Computed values

| Crystal | Space group | Case | Method | Remark | Result | experiment |
|---|---|---|---|---|---|---|
| olivine-type Mn2SiS4 | No. 62 | aluminum atom occupying a manganese lattice site (site 2 of 2), 1 in 8 | PBE | - | net spin moment of the cell 34 μB; largest spin moment on one atom 4.343 μB | - |
| AgFeAs | P4/nmm | - | PBE | doubtful | density of states within about 0.2 eV of the Fermi level 0.449 states/eV per atom | - |
| (100)-oriented TiPtSi2 surface | No. 31 | 5.3 Å film | PBE | - | mean distance to the nearest neighbour 2.477 Å; distance between the film's outermost nuclei 3.819 Å; shortest distance between two atoms 2.394 Å | - |
| InGa2Al2Sb5 | R3m | (11-20) surface, 8.9 Å film | PBE | - | ionization energy 4.7 eV | - |
| HfZrTiGeO8 | No. 16 | - | r2SCAN | doubtful: the cell and its end members may not have kept one structure | energy of mixing from HfZrTi2O8 and HfZrGe2O8 in the P422 structure -15.85 meV/atom | - |
| In2AlGaAs3Sb | No. 6 | - | PBEsol | - | mean distance from Ga to its 4 nearest neighbours 2.530 Å; mean distance from Al to its 4 nearest neighbours 2.507 Å | - |
| (11-20)-oriented Ga3PAs2 surface | No. 156 | 3.9 Å film | PBE0@PBE | - | electron affinity 3.0 eV | - |
| (11-20)-oriented WC-type molybdenum mononitride surface | No. 187 | 5.7 Å film | LDA | - | work function 4.7 eV | MoN (phase not stated): work function = 5.33 eV (capacitor top electrode material) |
| ScGe2SbSe5 | No. 156 | isolated sheet, 1 layer | rev-vdW-DF2 | doubtful | hole mass (harmonic mean over directions) 0.281 m_e | - |
| NaAgGeS3 | No. 4 | - | MACE-MPA-0 (machine-learned potential) | - | elastic Debye temperature 196.2 K | - |
| MoAsF | R3m | - | PBE | doubtful | hole mass (harmonic mean over directions) 1.748 m_e | - |
| WVS4 | P-6m2 | Sb substituting for W, 1 in 4 | HSE06 | - | net spin moment of the cell 4.318 μB; largest spin moment on one atom 1.091 μB | - |
| β-gallium sesquiselenide | - | neutral gallium vacancy (site 1 of 2), 30-atom cell | LDA | doubtful: the moment doesn't fit the electron count, so bands are partly filled on this k-mesh | net spin moment of the cell 0.729 μB; largest spin moment on one atom 0.187 μB | - |
| (11-20)-oriented CuPt-ordered InGaSb2 surface | - | 6.6 Å film | PBE+D3(BJ) | - | work function 4.6 eV | - |
| (0001)-oriented quartz-type germanium(IV) oxide surface | - | 7.6 Å film | HSE06@PBE | - | theoretical band gap 4.5 eV | bulk GeO2 (hexagonal, quartz type, P3121): band gap = 6.6 eV |
| GeSb2SeTe3 | - | neutral tellurium antisite on the selenium site in a sheet, 28-atom cell | LDA | - | height between the outermost atoms 10.82 Å; mean outward shift of the defect site's first shell of neighbours 0.090 Å; largest shift of a host atom 0.169 Å | - |
| GeSi2N4 | No. 6 | aluminum atom occupying a silicon lattice site (site 1 of 4), 1 in 12 | PBEsol | doubtful: the moment doesn't fit the electron count, so bands are partly filled on this k-mesh | net spin moment of the cell 0.778 μB; largest spin moment on one atom 0.092 μB | - |
| BiSbSeTe2 | No. 11 | - | r2SCAN+rVV10 | - | hole mass (harmonic mean over directions) 0.137 m_e | - |
| Sr3P4 | Fdd2 | (010) surface, 8.6 Å film | HSE06 | - | electron affinity 1.8 eV | - |
| lithium magnesium nitride (LiMgN) | No. 131 | (101) facet, 11.5 Å film | r2SCAN+rVV10 | - | ionization energy 3.4 eV | - |
| R8 elemental silicon | No. 148 | neutral carbon at an interstitial site, 32-atom cell | PBEsol | - | theoretical gap between filled and empty levels 0.000 eV | - |
| HgZn2Se3 | Imm2 | (100) surface, 8.2 Å film | PET-OMAD-S (machine-learned potential) | - | surface energy 0.3 J/m² | - |
| (111)-oriented L12 Ni3Fe surface | No. 221 | 8.2 Å film | PBEsol | - | work function 5.1 eV | - |
| Nb2WCN2 | No. 38 | - | r2SCAN | - | formation energy -0.8 eV per atom | - |